{"formula": "amorphous Si₃N₄ (4.3 NH₂ and 4.3 NH per nm²) relative to amorphous SiO₂ (4.1 OH per nm²)", "case": "initial uptake of (cyclopentadienyl)tris(dimethylamido)hafnium with no inhibitor, precursor supplied at 10 Pa", "xc": "transition-state theory on r2SCAN+rVV10 (no better than guessing on published processes)", "remark": "this method missed its lab check on sticking probabilities; first steps on ideal surfaces, not a film's selectivity; one patch of a glass that a learned potential made; the slab has a lower form; this approach missed its lab check on selectivity; uptake on Si3N4 may be too low", "log10 of the uptake rate on Si3N4 over that on SiO2 (150 °C)": -2.6, "log10 of the uptake rate on Si3N4 over that on SiO2 (250 °C)": -3.7, "log10 of the uptake rate on Si3N4 over that on SiO2 (350 °C)": -4.4}